Simulation summary

Q: What does DLPNO-CCSD(T)/CBS//B3LYP-D4 plus ωB97M-V/SMD solvation give for the aqueous cleavage of the Si-H bond of Si(SiH3)2(OH)-H (a cluster model of silicon) by water (helped by NH3) (3 further explicit waters, etchant at 1 mol/L, an alternative to the lowest path found, associative path) (remark: this method missed its lab check)?
A: The Gibbs energy barrier at 25 °C (largest rise from the reactants or any minimum reached first) is 87.1 kJ/mol.

Task: estimate the B3LYP-D4/C-PCM result for the aqueous cleavage of the Ge-Si bond of Ge(OH)-Si at a corner of a ten-atom cage cut from silicon and capped with H, as on a (111) face, with Si elsewhere (a cluster model of SiGe) by water (3 additional explicit water molecules, pure water, direct pathway without an adduct) (remark: this method missed its lab check; ωB97M-V's barriers for Ge and SiGe are far above those from measured etch rates).
Answer: Gibbs energy rise at 25 °C (between the two points that set ωB97M-V's barrier) 160.5 kJ/mol